Task: estimate the RPBE//rev-vdW-DF2 result for the H-transfer step from adsorbed NH3 to the Ni(111) surface, NH3* → NH2* + H* (remark: not checked against measurements).
Answer: reaction energy for separately adsorbed reactants and products 0.22 eV

Q: What does rev-vdW-DF2//r2SCAN+rVV10 give for NH3 on amorphous Si2N2O with 1.7 NH2/nm², 3.4 OH/nm² and 3.4 NH/nm² (coverage 0.85 per nm², intact) (remark: not checked against measurements; one small patch, and a learned potential made the glass; the surface is metastable, as it has a lower form)?
A: The adsorption energy, negative when adsorption is favourable is -0.73 eV.

Task: estimate the ωB97M-V/SMD//B3LYP-D4 with no outer waters result for [Ge(C2H3O2)(OH)4]- (solvent: water) (trigonal bipyramidal, singlet, ligand bound by 1 carboxyl O; ligand, in any protonation state: acetate).
Answer: IAO charge on Ge 1.71 e, intrinsic atomic orbital charge on the acetate ligand -0.65 e, mean q_IAO per OH ligand -0.52 e and net atomic charge of the most positive H from IAO population analysis 0.402 e

Q: What does DFT-HSE06 give for interstitial Cu in α-quartz SiO2 [P3221] (charge +2, spin 1/2, about C1 symmetry, nucleus: Si with 4 O at 1.57 to 1.69 Å, 2.76 Å from the atom with the most spin, the higher in isotropic coupling's size of 2 such) (remark: the isotropic part lacks core polarization)?
A: The weakest principal silicon-29 hyperfine coupling is 2.87 MHz, the ²⁹Si hyperfine parameter A_2 (principal values ordered by magnitude) is 3.99 MHz and the largest-magnitude principal component of A(²⁹Si) is 4.77 MHz.

Q: What does optB88-vdW//rev-vdW-DF2 give for C2H5-covered Mo(110) (1.12 nm² cell)?
A: The E_f per adsorbate at 0.9 nm⁻² (average, referenced to CH4(g) and H2(g)) is 0.49 eV, the E_f per adsorbate at 1.8 nm⁻² (average, referenced to CH4(g) and H2(g)) is 0.50 eV, the E_f per adsorbate at 2.7 nm⁻² (average, referenced to CH4(g) and H2(g)) is 0.52 eV, the E_f per adsorbate at 3.6 nm⁻² (average, referenced to CH4(g) and H2(g)) is 0.53 eV, the E_f per adsorbate at 4.5 nm⁻² (average, referenced to CH4(g) and H2(g)) is 0.62 eV and the E_f per adsorbate at 5.3 nm⁻² (average, referenced to CH4(g) and H2(g)) is 0.65 eV.

Task: estimate the DFT-HSE06 result for a regular Al-O bond near the interface of orthorhombic Hf0.5Zr0.5O2(100) on amorphous Al2O3 (1.1 Å into the amorphous Al2O3 from interface 1, total charge 0, reaction: Al-O + H2 → Al-H + H-O) (remark: one path at one site in one model; not checked against measurements).
Answer: forward activation energy 0.59 eV, reverse barrier 0.45 eV and reaction energy, ΔE 0.14 eV

Task: estimate the DFT-r2SCAN result for interstitial C at the coincidence interface of Pnma NiSi(010) with Ta-terminated WC-type TaN(0001) (most stable site, one solute atom per 1.42 nm², matched at 5:19 surface cells, rotated by 7.4°, TaN strained by 3.5% and -3%) (remark: an idealized interface, with no sites tried inside the TaN).
Answer: shortest C-Si distance from the solute 1.88 angstrom, shortest C-Ni distance from the solute 1.88 angstrom, shortest C-Ta distance from the solute 2.08 angstrom, atoms-in-molecules (AIM) charge of the C solute atom -1.90 e and Voronoi volume V_V of solute C 9.4 Å^3

Task: estimate the DFT-r2SCAN result for the (110) stacking fault in tungsten silicide [I4/mmm] (with a shift of 1/4[1-11], under 3% tensile strain along the plane's normal, counting the work against that constant stress) (remark: this method missed its lab check).
Answer: fault energy per unit area 572 mJ/m²

Task: estimate the rev-vdW-DF2 result for SiHCl3(ads) on (Ni,Si)-terminated NiSi(111) (Si precoverage = 2.6 atoms/nm²) (1.16 nm² cell).
Answer: net charge of the adsorbed species by Bader analysis -0.04 e, change in work function due to adsorption -0.34 eV and maximum harmonic vibrational wavenumber of the adsorbate 2234 1/cm

Q: What does harmonic transition-state theory on rev-vdW-DF2 give for the H-transfer step from adsorbed CH3CH2CH2 to the Ru(10-15) surface, CH3CH2CH2* → CH3CHCH2* + H* (remark: this method missed its lab check on barriers)?
A: The log10 of the forward rate coefficient in s⁻¹ at 200 °C is 12.9, the log10 of the forward rate coefficient in s⁻¹ at 300 °C is 12.9, the log10 of the forward rate coefficient in s⁻¹ at 400 °C is 12.9 and the log10 of the reverse rate constant in s⁻¹ at 300 °C, per site at unit coverages is 6.8.

Task: estimate the rev-vdW-DF2 result for a layer of surface-bound CH3C on a (110) slab of tetragonal MoSi2 terminated by both Mo and Si atoms (1.25 nm² cell) (remark: not checked against measurements; the surface itself rearranges; at best metastable in rev-vdW-DF2; a forced packing, past saturation).
Answer: E_f per adsorbate at 11.2 nm⁻² (average, referenced to CH4(g) and H2(g)) 2.70 eV

Q: What does rev-vdW-DF2 give for the reaction MoOCl4* + SiCl3* → MoOCl3* + SiCl4* on Si-terminated Mo3Si(110) (remark: this method puts whole depositions too far uphill)?
A: The reaction energy for separately adsorbed reactants and products is 0.76 eV.

Q: What does ωB97M-V/SMD//B3LYP-D4 give for Ga–P bond cleavage in Ga(OH)2(H2O)-PH2 (a cluster model of GaP) by OH⁻ in aqueous solution (2 further explicit waters, etchant at 1 mol/L, hydrolysis) (remark: this method missed its lab check; includes the metal's uptake of water; the metal may hold too few waters)?
A: The electronic energy of the reactant complex relative to the isolated reactants is -129.2 kJ/mol, the electronic energy of the first transition state relative to the separated reactants (Ga-O forms and Ga-P breaks) is -32.9 kJ/mol, the electronic energy of the intermediate relative to the separated reactants (with the bond broken and no new group other than water on the metal) is -43.6 kJ/mol, the ΔE_elec of the H-transfer transition state TS2 vs. separated reactants is -38.4 kJ/mol and the electronic energy of the product complex relative to the isolated reactants is -120.2 kJ/mol.

Q: What does PBE0-D3(BJ) on r2SCAN+rVV10 geometries give for one CO2 molecule in Si4O5N2 in non-crystalline form (at one cell's bottleneck, in a ring of 7 Si, 3 N and 4 O atoms, centred 2.2 Å from the nearest atom of the undisturbed glass, closest contact O to O 2.42 Å) (remark: not checked against measurements; a learned potential made the glass; for the intact gas, which may also react with the glass)?
A: The permeation activation energy E_P (maximum along the most favorable pathway through the glass, measured from the free gas) is 2.64 eV and the activation energy for diffusion, from the most stable site to the top of the easiest path through the glass is 2.98 eV.

Task: estimate the PBEsol in Quantum ESPRESSO on r2SCAN+rVV10 geometries result for an unsupported 8-cation-layer HfO2 (001) slab cleaved from the tetragonal P42/nmc phase (indexed on a 3.6 × 3.6 × 5.2 Å cell, in-plane lattice relaxed, with areas as cut, bare) (remark: not checked against measurements; the film left that phase as it relaxed, and what it became depends on the search).
Answer: surface excess energy per unit area relative to the parent crystal, averaged over both sides 0.859 J/m2

Task: estimate the DFT-r2SCAN result for an O atom (bonded to 1 In, 2 Ga and 1 Zn; to 2 Ga and 1 Zn without the defect; 3.83 Å from the defect) at an O vacancy holding one H (charge -1; as H on metal; the missing O was bonded to 2 In, 1 Ga and 1 Zn; nearest metals In at 1.3 Å, In at 2.1 Å, Ga at 2.3 Å, Zn at 2.7 Å and Ga at 3.4 Å) in amorphous InGaZnO4 (cooled at 3 K/ps) (remark: not checked against measurements; a learned potential made the glass; metals trap two of the electrons, and in HSE06 such forms are almost never as stable as charge +1; without the cell's charged background, about 0.2 eV higher per unit of positive charge; with the core hole its sign may differ).
Answer: initial-state O 1s core-level shift (CLS) from the mean O binding energy in the defect-free film 0.71 eV and O 1s binding energy shift in the initial-state approximation, relative to the same atom without the defect 0.56 eV